DFT results

Compound & Space group & Method & Result \\
\hline
Ce2AcUS8 & Pmmm & HSE06 & calculated direct gap E$_{g}$^dir 1.36 eV \\
TlCdMoF$_{6}$ & P$\bar{3}$1c & HSE06 & calculated direct gap E$_{g}$^dir 3.54 eV \\
Ag2BeSiTe4 & I-4 & HSE06 & calculated direct gap E$_{g}$^dir 1.86 eV; calculated band gap with SOC 1.50 eV; calculated SOC-corrected minimum direct gap 1.66 eV \\
LiCaPaS$_{4}$ & Imma & HSE06 & calculated direct gap E$_{g}$^dir 2.82 eV; calculated band gap with SOC 2.66 eV; calculated SOC-corrected minimum direct gap 2.66 eV \\